First-principles data

* low-cristobalite SiO₂(101) (single-silanol coverage: 4.9 nm⁻²), band of the antisymmetric N-C stretch of CH3 bonded to N (mixed with the rock of CH3 bonded to N; bend of OH bonded to Si; the lower in wavenumber of 2 such; one mode per cell) at the reacting site after the step O-H* + HfCp(NMe2)3 → O-Hf(C5H5)(NMe2)2* + HNMe2, cell area 1.6 nm²: rev-vdW-DF2 (remark: the product may have lower forms) mean length of the stretching bonds 1.467 Å
* (0001)-oriented β-Si₃N₄ with 6.0 NH₂ and 6.0 NH surface species per nm², band of the antisymmetric C-H stretch of CH3 bonded to C (6 modes per cell) at the reacting site after the step N-H* + Hf(NEtMe)4 → N-Hf(NEtMe)3* + HNEtMe, cell area 1.5 nm²: rev-vdW-DF2 (remark: the product may have lower forms) mean length of the stretching bonds 1.102 Å
* H-passivated Ge(111) surface with one H bonded to each top-layer Ge, band of the antisymmetric Hf-Cl stretch of Cl bonded to Hf (2 modes per cell) at the reacting site after the step Ge-H* + HfCl4 → Ge-HfCl3* + HCl, cell area 1.2 nm²: rev-vdW-DF2 (remark: the product may have lower forms) mean length of the stretching bonds 2.308 Å
* amorphous HfO2 with 6.7 OH per nm², band of the Hf-O stretch of OH bonded to Hf (3 modes per cell), 1.2 nm² cell: GGA-PBEsol (remark: one small patch, and a learned potential made the glass) mean length of the stretching bonds 2.019 Å
* (101̄0) face of GaN whose topmost Ga atoms each carry one NH₂ and whose topmost N atoms each carry one H, band of the N-H stretch of weakly hydrogen-bonded NH bonded to three Ga (6 modes per cell), cell area 1.0 nm²: rev-vdW-DF2 mean length of the stretching bonds 1.037 Å
* NH₂/H-terminated Si(100)-(2×1) (one of each per dimer, all NH₂ on the same side of the dimer row), band of the N-H stretch of weakly hydrogen-bonded NH bonded to two Si (one mode per cell) at the reacting site after the step N-H* + SiMe3(NMe2) → N-SiMe3* + HNMe2, cell area 1.2 nm²: GGA-PBEsol (remark: the product may have lower forms) mean length of the stretching bonds 1.038 Å
* (0001̄)-oriented 4H-SiC with bilayer surface steps and an adlayer of H, band of the Si-H stretch of SiH3 bonded to Si (3 modes per cell) at the reacting site after the step SiH2(g) + H* → SiH3* (at a surface Si atom at a step's edge; with very narrow terraces), cell area 2.6 nm²: GGA-PBEsol (remark: the product may have lower forms) mean length of the stretching bonds 1.504 Å
* Al₂O₃ (amorphous, F coverage 7.2 nm⁻²), band of the antisymmetric Al-F stretch of F bonded to two Al (mixed with the motion of the slab's own bonds; one mode per cell), cell area 1.1 nm²: r2SCAN+rVV10 (remark: one small patch, and a learned potential made the glass) mean length of the stretching bonds 1.783 Å, Cartesian force constant between the bond's two atoms (along the bond) 9.8 eV/Å²
* clean Ru(0001), band of the antisymmetric C-H stretch of CH3 bonded to Ru and Si (2 modes per cell) at the reacting site before the step Cl* + SiMe3* → SiMe3Cl (earlier: SiMe3Cl dissociates at its bond to Cl), cell area 1.0 nm²: GGA-PBEsol mean length of the stretching bonds 1.103 Å
* clean Cu(111), band of the N-H stretch of NH bonded to C and two Cu (one mode per cell) at the reacting site after the step aniline → NHPh* + H* (aniline dissociates at a bond to H), cell area 0.9 nm²: r2SCAN+rVV10 (remark: the product may have lower forms) mean length of the stretching bonds 1.016 Å, Cartesian force constant between the bond's two atoms (along the bond) 39.9 eV/Å²